Calculated properties

Formula; Case; Functional; Remark; Result
amorphous InGaZnO4 of low density (4.75 g/cm³); "Ga atom (bonded to 4 O; 3.37 Å from the defect) at interstitial H (charge -1; as H on metal; nearest metals In at 1.9 Å, Zn at 1.9 Å, In at 2.3 Å, Ga at 3.1 Å and In at 3.3 Å)"; HSE06 on r2SCAN geometries; "such values missed their lab check; a learned potential made the glass; usually not the lowest form at this charge; includes a lasting rearrangement of the glass"; quadrupole coupling C_Q of ⁷¹Ga 19.6 MHz
neutral Cl atom interacting with a neutral Au atom in vacuum; lowest electronic state found, classical scattering, repulsive part of the potential, vs. center-of-mass energy; scalar-relativistic Hartree-Fock; not checked against measurements; "momentum-transfer cross section (at 100 eV) 4.23 Å²; momentum-transfer cross section (at 300 eV) 2.66 Å²; momentum-transfer cross section (at 1000 eV) 1.46 Å²; momentum-transfer cross section (at 3000 eV) 0.749 Å²"